First-principles data

compound; space group; system; functional; density of electronic states g(E) within roughly 0.2 eV on either side of the Fermi level [states/eV per atom]; Fermi-surface average of vF [10⁵ m/s]
HgPSe2; No. 166; under 0.5 GPa pressure; r²SCAN; 0.460; 7.099